With DFT-HSE06, we obtain for the (010) surface of ZnBi2O4 (C2/m) (6.8 Å film) an ionization energy of 6.21 eV.

With HSE06+D3, we obtain for a sheet of Sn3S5Se (P31m) (2 layers) (remark: doubtful) an ionization energy of 7.06 eV.